Calculated properties

DFT (PBEsol) run on Mg2Ge3ZnS6 in P2/m, #10, at 9 GPa finished: electronic DOS in a window of about ±0.4 eV centered on the Fermi energy = 0.068 states/eV per atom
DFT (PBEsol) run on Fe2Ni9Si in P4/mmm finished: electronic DOS in a window of about ±0.4 eV centered on the Fermi energy = 0.857 states/eV per atom, spin polarization P close to the Fermi level = -40.57 %, maximum local spin moment = 2.834 Bohr magnetons, spin-orbit-induced magnetic anisotropy energy (positive for an easy axis) = 0.015 meV/atom, magnetocrystalline anisotropy energy density (positive for an easy axis) = 0.228 MJ/m³, orbital magnetic moment of the most magnetic element = 0.053 Bohr magnetons
HSE06 hybrid DFT run on CuPt2Cr in P4/mmm, #123 finished: electronic DOS in a window of about ±0.4 eV centered on the Fermi energy = 0.302 states/eV per atom, maximum local spin moment = 3.306 Bohr magnetons
r²SCAN+SOC run on Ta6CrMo5 in Immm, +3% biaxial strain in the (010) plane finished: electronic DOS in a window of about ±0.4 eV centered on the Fermi energy = 0.829 states/eV per atom
r²SCAN+rVV10 run on Ru4Zr2HfGe4 in Immm, #71 finished: electronic DOS in a window of about ±0.4 eV centered on the Fermi energy = 0.608 states/eV per atom
DFT-LDA run on cubic Mn2MgO4 finished: electronic DOS in a window of about ±0.4 eV centered on the Fermi energy = 0.861 states/eV per atom, spin polarization P close to the Fermi level = -40.84 %, maximum local spin moment = 2.101 Bohr magnetons
vdW-DF3-opt2 run on orthorhombic CuLa2O4 finished: electronic DOS in a window of about ±0.4 eV centered on the Fermi energy = 0.149 states/eV per atom
DFT (PBEsol) run on CoZrGe in Pnma, #62, +1% biaxial strain in the (001) plane finished: electronic DOS in a window of about ±0.4 eV centered on the Fermi energy = 0.726 states/eV per atom, energy difference ΔE with respect to the unstrained lattice = 2.457 meV/atom, average in-plane stress (tensile positive) = 2.506 GPa
DFT (PBEsol) run on Ti2FeS4 in Fd-3m, #227 (remark: not the ground state) finished: electronic DOS in a window of about ±0.4 eV centered on the Fermi energy = 0.842 states/eV per atom, spin polarization P close to the Fermi level = -57.78 %, maximum local spin moment = 2.429 Bohr magnetons
DFT (PBEsol) run on BiAgPdBaSb in Pma2, #28 finished: electronic DOS in a window of about ±0.4 eV centered on the Fermi energy = 0.391 states/eV per atom
r2SCAN meta-GGA run on Sn8PtPd5 in P2/m, #10, +2.4% shear strain between [001] and [010] finished: electronic DOS in a window of about ±0.4 eV centered on the Fermi energy = 0.339 states/eV per atom, energy difference ΔE with respect to the unstrained lattice = 1.556 meV/atom, τ = 0.985 GPa
optB88-vdW run on Sn9C7 in P3m1, #156 finished: electronic DOS in a window of about ±0.4 eV centered on the Fermi energy = 0.270 states/eV per atom